Simulation summary

formula  space group  case  functional  remark  result
LaNiRuSn2  P4/nmm  -  HSE06 hybrid DFT  doubtful: it includes the strain energy of another functional's geometry  energy of formation -0.61 eV per atom
UZnGa  P63/mmc  -  SevenNet-0 (machine-learned potential)  -  energy of formation -0.18 eV per atom
CrV2MoN4  P-3m1  +2% biaxial strain in the (0001) plane  PET-OMAD-S (machine-learned potential)  -  volume 8.9 Å³ per atom
ordered Al0.75In0.25N  Pm-3m  -  DFT (PBEsol)  -  median energy of the optical transitions 7.741 eV
Sn4SeS3Te4  Cm  +2.4% shear strain between [010] and [100]  vdW-DF-cx  -  density of states within about 0.4 eV of the Fermi level 0.255 states/eV per atom
AgSn5Sb4  I4/mmm  -  r2SCAN meta-GGA  -  energy of formation 0.09 eV per atom
Ge3As2Sb  C2/m  -  DFT-LDA  doubtful: it includes the strain energy of another functional's geometry  energy of formation 0.03 eV per atom
Ba2CdN2  I4/mmm  -  r2SCAN meta-GGA  doubtful  energy of formation -0.46 eV per atom